compound & space group & system & lab value & method & remark & result \\
\hline
BaCa$_{2}$Mg & - & thin (110)-oriented layer, thickness ≈ 12 Å, indices referred to the ordered cell, La substituted for the outermost Ca & - & MS0 & doubtful & N(E) within ~0.2 eV of E$_{F}$ 1.172 states/eV per atom \\
tetragonal PdPtCo$_{2}$Ge$_{2}$ & P4mm & neutral cobalt on the platinum site, supercell size: 24 atoms & - & PBEsol+DMFT & - & highest long-lived on-site d-electron moment in the paramagnetic (PM) phase 0.698 μB; largest instantaneous d-shell magnetic moment 1.521 μB \\
orthorhombic CaCuO$_{2}$ & Cmmm & - & - & SCAN+rVV10 & - & N(E) within ~0.4 eV of E$_{F}$ 0.265 states/eV per atom \\
orthorhombic La$_{2}$TiIr$_{4}$Ge$_{3}$ & C222 & manganese incorporated on the iridium sublattice (site 1 of 3), 1 out of 12 & - & MACE-MPA-0 (machine-learned potential) & - & substitution energy E$_{sub}$ 1.0 eV \\
tetragonal Hf$_{3}$MnIr$_{2}$ (110) & P4/mmm & 4.6 Å thin film & - & r²SCAN+rVV10 & - & net magnetic moment μ 0.5 μB/atom \\
marrite (AgPbAsS$_{3}$) & - & (001) surface plane, 3.6 Å thin film & - & PBEsol & - & E$_{surf}$ 0.2 J m-2 \\
trigonal Sr$_{3}$TaTi$_{2}$O$_{9}$ & P-3m1 & neutral strontium vacancy (site 2 of 2), relative to the pure elements, supercell of 30 atoms & - & SOGGA & doubtful: it includes the strain energy of another functional's geometry & defect formation energy 3.9 eV \\
rhombohedral Pd$_{2}$NiGe$_{4}$ (11-20) & R-3m & 3.9 Å thin film & - & r²SCAN & - & E$_{surf}$ 1.0 J m-2 \\
cubic Ba$_{2}$HfFeO$_{6}$ & Fm-3m & neutral oxygen vacancy, relative to the pure elements, supercell of 30 atoms & - & PBEsol & doubtful: the cells may be in different spin or electronic states, so their differences needn't come from the stated change & defect formation energy 4.0 eV \\
tetragonal ScRu$_{2}$P$_{2}$ (100) & I4/mmm & 4.0 Å thin film & - & r²SCAN & - & work function φ 4.7 eV \\
orthorhombic CaBiO$_{2}$I & Cmcm & nitrogen incorporated on the oxygen sublattice, 1 out of 12 & - & r²SCAN+D3(BJ)-ATM & - & net spin magnetic moment per cell 1 μB; maximum spin magnetic moment on a single atom 0.681 μB \\
triclinic Cr$_{2}$Ta$_{2}$C$_{3}$ & P-1 & tungsten incorporated on the tantalum sublattice, 1 out of 10 & - & LDA & doubtful: it includes the strain energy of another functional's geometry & substitution energy E$_{sub}$ 1.4 eV \\
MnFe4Co3 & R-3m & neutral Co vacancy, 32-atom cell & - & AM05 & - & N(E) within ~0.4 eV of E$_{F}$ 0.833 states/eV per atom; degree of spin polarisation around E$_{F}$ 13.09 %; net spin magnetic moment per cell 69.73 μB; maximum spin magnetic moment on a single atom 2.817 μB \\
A-type Y2O3 & P-3m1 & (10-11) surface, 22.1 Å film & Y2O3 (cubic, Ia-3): mean surface energy = 1.66 J/m² (surface enthalpy) & HSE06 & - & E$_{surf}$ 2.0 J m-2 \\
Si4C & Imm2 & As substituting for Si (site 2 of 5), 1 in 40 & - & BEEF-vdW & - & N(E) within ~0.4 eV of E$_{F}$ 0.093 states/eV per atom \\
monoclinic BiAlTe$_{3}$ (010) & P2$_{1}$/m & 4.1 Å thin film & - & r²SCAN & - & electron affinity (EA) 3.6 eV \\